1. tetragonal (P42/nmc) Hf0.5Zr0.5O2 with Nd on 12.5% of the cation sites and compensating vacancies on 3.12% of the O sites, stress-free, one quasi-random Hf14Zr14Nd4O62 cell: HSE (remark: not checked against measurements) pseudocubic lattice parameter, shortest axis 5.135 Å, intermediate pseudocubic lattice constant 5.139 Å, longest pseudocubic lattice parameter 5.179 Å
2. gas-phase oxygen atom transfer (OAT) reaction of MoOCl4 with CO forming MoCl4 and CO2: PW6B95-D3(BJ)//ωB97X-D3(BJ) (remark: the same calculation in ωB97M-V missed its lab check on activation energies; a far lower saddle may exist) ΔH‡ (298 K, triplet path, vs. separated reactants) 212.3 kJ mol⁻¹
3. single Ca atom on freestanding 1H-TaS2 monolayer with an S divacancy formed by removing the top and bottom S atoms of one column: r2SCAN+rVV10 on rev-vdW-DF2 geometries (remark: this method missed its lab check; noisy, as this method makes the sheet falsely magnetic) saddle-point energy for permeation relative to the free atom -1.57 eV, energy change from an adatom on the pristine sheet to the transition state for crossing the sheet 3.42 eV
4. Rh on Ta's site in amorphous TaN, mean over sites: RPBE on r2SCAN geometries (remark: not checked against measurements; a learned potential made the glass; only 2 sites gave a value; sites were chosen for an easy hop of the host's atom) binding energy to a neighboring Ta vacancy (positive = attractive) -0.56 eV, vacancy-hop activation energy relative to Ta self-diffusion (migration barrier difference minus binding energy) -0.69 eV
5. ZnInGaO4 (indium gallium zinc oxide) (No. 160), Ge_Ga, ordered structure, charge state +1, phonon-carrier scattering neglected, defect concentration 1×10²⁰ cm⁻³, directionally averaged: r2SCAN + T-matrix and Boltzmann transport (remark: this method missed its lab check on dopants that give free carriers; the real, disordered material conducts heat much less well) lattice thermal conductivity at room temperature with defect scattering from the mass difference only 24.8 W m⁻¹ K⁻¹
6. Ti5Si3 (pentatitanium trisilicide) (No. 193), O at a vacancy trap on the Si sublattice, oxygen with 3 Ti in its first coordination shell: r²SCAN (remark: rough, from a coarse k-mesh) relaxation volume -3.0 Å³
7. gas-phase dissociative electron attachment e⁻ + TaCl5(NMe3) → TaCl5⁻ + NMe3: PBE0-D3(BJ)//ωB97X-D3(BJ) (remark: not checked against measurements) thermodynamic threshold (T = 0 K) -1.48 eV
8. gas-phase oxidative addition Rh(MeCp) + H2O → RhH(MeCp)(OH): ωB97X-D3(BJ) entropy change of the reaction at 298 K and 1 bar -161.9 J/(mol K), ΔZPE_rxn 5.8 kJ mol⁻¹